DFT results

[vdW-DF3-opt2] AgGaMg2S4 in No. 121 (remark: doubtful): hole conductivity effective mass (directional harmonic mean) = 2.066 mₑ
[LDA] Al2CO in P-4m2: hole conductivity effective mass (directional harmonic mean) = 0.702 mₑ
[mBJ] NaTl2AlF6 in Fm-3m (remark: doubtful): hole conductivity effective mass (directional harmonic mean) = 2.165 mₑ
[r2SCAN] ordered FrRbAg2Te1.5Se0.5 in No. 8: hole conductivity effective mass (directional harmonic mean) = 0.195 mₑ, maximum zone-centre phonon frequency ω_max of the modelled cell = 150.8 1/cm, alloy formation enthalpy from the P-3m1 parent compounds FrRbAg2Te2 and FrRbAg2Se2 = 6.312 meV atom⁻¹